{"compound": "SiC", "space_group": "#216", "system": "Ni_Si at the Si core of the Lomer edge dislocation, Burgers vector 1/2⟨110⟩, line along ⟨110⟩, glide plane (001), core structure: 5/7 ring, one defect per 12.3 Å of line", "method": "HSE06 on r2SCAN geometries", "remark": "the same calculation in r2SCAN missed its lab check in Si; the crystal between the cell's cores is strongly sheared", "defect–dislocation binding energy at midgap E_F, q = 0 at the core and q = -1 in the bulk, positive for attraction [eV]": 1.05, "binding energy to the dislocation in charge state +1 (positive = attractive) [eV]": 1.65, "binding energy to the dislocation in charge state 0 (positive = attractive) [eV]": 1.24, "binding energy to the dislocation in charge state -1 (positive = attractive) [eV]": 0.91}